formula  space group  case  measured  theory  remark  result
aluminium selenide (Al$_{2}$Se$_{3}$)  Imm2, No. 44  -  Al2Se3 (phase not stated): formation enthalpy = -135 kcal/mol, or -1.17 eV/atom (298 K)  HSE06  -  E$_{f}$ -0.98 eV per atom
HfCo4Si2  P42/mnm  -  -  r²SCAN  -  magnetic moment 0.78 μB per atom
Cu2 Nb2 O2 Rb3 Te6 Tl1  P2$_{1}$, No. 4  -  -  r²SCAN  -  mean atomic volume 33.4 Å3/atom
cadmium sulphide (CdS)  C2/m, No. 12  -  CdS (P63mc): shear modulus = 15 GPa, Young's modulus = 45 GPa  r2SCAN+rVV10  -  shear modulus 12 GPa; Young's modulus E 33 GPa
La2 O1 Sn1  I$\bar{4}$2d, No. 122  (110) surface  -  r²SCAN  -  work function Φ 2.96 eV
In7 P5 Te3  R3m, No. 160  (10$\bar{1}$1) surface  -  r2SCAN+rVV10  may be polar  surface energy per unit area 0.82 J m-2
ordered Sr$_{0.5}$Ca$_{0.5}$F$_{2}$  P4/mmm, No. 123  -  -  r²SCAN  -  calculated density 3.81 g/cm³; energy above the lowest-energy combination of other phases 16 meV atom⁻¹; cohesion energy 5.46 eV per atom
Nb2 O7 Sn2  C2/c, No. 15  (111) surface  -  r2SCAN+rVV10  -  surface energy per unit area 0.81 J m-2
Al1 O5 Ta1 Zn1  Cc, No. 9  -  -  DD-r2SCANH with spin-orbit coupling  -  calculated electronic band gap 6.39 eV
NiAuZn  P4/nmm  -  -  r2SCAN+rVV10  -  mean atomic volume 13.5 Å3/atom
Y5Au2Bi  I4/mcm  -  -  r2SCAN+rVV10  -  calculated density 8.12 g/cm³; energy above the lowest-energy combination of other phases 2 meV atom⁻¹; cohesion energy 4.79 eV per atom; DOS at the Fermi level 0.85 per eV per atom
wurtzite InN  P63mc  (20-21) surface  -  r²SCAN  -  surface energy per unit area 1.73 J m-2
CaTiN2  I-42d  -  -  HSE06  -  calculated electronic band gap 3.78 eV
Cr2 Ni8 O11  P$\bar{1}$, No. 2  (001) surface  -  r2SCAN+U  may be polar  surface energy per unit area 1.76 J m-2
Y6Ni23  Fm-3m  compare: mixture  -  LDA  -  calculated Kohn–Sham gap in the local-density approximation (LDA) 0.00 eV
Cs1 Ga1 Si9 Te2 Ti4 Zr2  P$\bar{4}$m2, No. 115  -  -  r2SCAN+rVV10  -  calculated electronic band gap 0.00 eV